Simulation summary

compound; symmetry; method; average volume per atom [Å³ per atom]
Ba2O16Zr7; P6_3/m; r²SCAN; 13.2
BiNO5Pb; C222_1; HSE; 15.1